According to DFT-HSE06, W on Ga's site in wurtzite GaN (P63mc) (charge +1, spin 1, about C3v symmetry, nucleus: Ga with 4 N at 1.94 to 1.98 Å, 3.28 Å from the atom with the most spin, mean of 3 alike) (remark: the isotropic part lacks core polarization) has a principal ⁶⁹Ga hyperfine value (smallest in size) of 40.3 MHz, a principal ⁶⁹Ga hyperfine value (middle in size) of 40.6 MHz and a principal ⁶⁹Ga hyperfine value (largest in size) of 47.6 MHz.